First-principles data

Within r²SCAN+rVV10 shifted to the HSE06 gap, C₂H₆Br₂SSe in P2₁/c is found to have a 589 nm refractive index along an indicatrix axis inclined at 26° to a of 1.93, a refractive index along the b axis at 589 nm of 2.15 and a RI at 589 nm (15° from the c axis) of 2.52. Within r²SCAN shifted to the HSE06 gap, Si in C2/m is found to have a n (λ = 589 nm, E nearly ⊥ ab) of 3.62, a refractive index along the b axis at 589 nm of 3.78 and a 589 nm refractive index along an indicatrix axis inclined at 5° to a of 4.18. Experiment gives Si (Fd-3m) a refractive index of 3.45 (300 K). Within r²SCAN+rVV10 shifted to the HSE06 gap, C₆H₁₂ClNO₂ in P2₁ is found to have a refractive index along the b axis at 589 nm of 1.58, a 589 nm refractive index along an indicatrix axis inclined at 25° to a of 1.62 and a RI at 589 nm (33° from the c axis) of 1.64. Ca2PbF8 in C2/m was studied in r²SCAN shifted to the HSE06 gap, where its refractive index along the b axis at 589 nm equals 1.51, its n (λ = 589 nm, E nearly ⊥ ab) equals 1.53 and its 589 nm refractive index along an indicatrix axis inclined at 4° to a equals 1.56. Within r²SCAN shifted to the HSE06 gap + SOC, BiCa₂Rb₂P in P4mm is found to have a refractive index perpendicular to the c axis at 589 nm of 3.01 and a refractive index at 589 nm for light polarized along c of 3.24. Within r²SCAN+U shifted to the HSE06 gap, TiCaRbF₆ in Imma is found to have a refractive index at 589 nm for light polarized along a of 1.46, a refractive index along the b axis at 589 nm of 1.49 and a refractive index at 589 nm for light polarized along c of 1.48. Within r²SCAN+rVV10 shifted to the HSE06 gap, C₁₆H₈F₆ in C2/c is found to have a 589 nm refractive index along an indicatrix axis inclined at 44° to a of 1.48, a RI at 589 nm (36° from the c axis) of 1.97 and a refractive index along the b axis at 589 nm of 2.02. Be4H7Cl in Pmn21 was studied in r²SCAN shifted to the HSE06 gap, where its refractive index at 589 nm for light polarized along a equals 1.73, its refractive index along the b axis at 589 nm equals 1.72 and its refractive index at 589 nm for light polarized along c equals 1.71. Within r²SCAN+rVV10 shifted to the HSE06 gap, NpCuCsSe₃ in Cmcm is found to have a refractive index at 589 nm for light polarized along a of 3.14, a refractive index along the b axis at 589 nm of 2.47 and a refractive index at 589 nm for light polarized along c of 3.15. Ba3V2Se3S4 in P63 was studied in r²SCAN+rVV10 shifted to the HSE06 gap, where its refractive index perpendicular to the c axis at 589 nm equals 2.85 and its refractive index at 589 nm for light polarized along c equals 1.35. Within r²SCAN shifted to the HSE06 gap, Ti₂Mg₂BaO₇ in Imm2 is found to have a refractive index at 589 nm for light polarized along a of 2.18, a refractive index along the b axis at 589 nm of 2.11 and a refractive index at 589 nm for light polarized along c of 2.13. Within r²SCAN+rVV10 shifted to the HSE06 gap, NpBi₂Rb₂S₆ in C2/m is found to have a refractive index at 589 nm normal to the ab plane of 2.35, a refractive index at 589 nm for light polarized at 8° to b of 2.70 and a 589 nm refractive index along an indicatrix axis inclined at 8° to a of 2.70. Within r²SCAN+U+rVV10 shifted to the HSE06 gap, C₈H₁₆CoO₁₂ in P-1 is found to have a 589 nm refractive index along an indicatrix axis inclined at 24° to a of 1.55, a refractive index at 589 nm for light polarized at 33° to b of 1.84 and a RI at 589 nm (24° from the c axis) of 1.88. C₅H₁₁Cl₂O₃V in P-1 was studied in r²SCAN+rVV10 shifted to the HSE06 gap, where its refractive index at 589 nm for light polarized at 42° to b equals 1.77, its RI at 589 nm (12° from the c axis) equals 1.86 and its 589 nm refractive index along an indicatrix axis inclined at 25° to a equals 1.90. Within r²SCAN+rVV10 shifted to the HSE06 gap, KH₃Se₂O₆ in Pbcn is found to have a refractive index at 589 nm for light polarized along a of 1.78, a refractive index along the b axis at 589 nm of 1.70 and a refractive index at 589 nm for light polarized along c of 1.76. Within r²SCAN shifted to the HSE06 gap, clinopyroxene MgGeO₃ in C2/c is found to have a RI at 589 nm (39° from the c axis) of 1.76, a refractive index along the b axis at 589 nm of 1.76 and a 589 nm refractive index along an indicatrix axis inclined at 50° to a of 1.78. In experiments on MgGeO3 (phase not stated), the refractive index is 1.755 (at 589 nm, middle principal value).